Computed values

According to r2SCAN+rVV10, Ba(NH3)2S2 (P-1) has an electron effective mass of 0.61 m_e.
At the r2SCAN meta-GGA level, intermetallic Sc4MgPdGa2 (R-3m) shows an elastic constant (C11) of 148 GPa, an elastic constant (C12) of 58.6 GPa, an elastic constant (C13) of 40.7 GPa, an elastic constant (C33) of 170 GPa, an elastic constant (C44) of 38.0 GPa and an elastic constant (C14) of -10.8 GPa.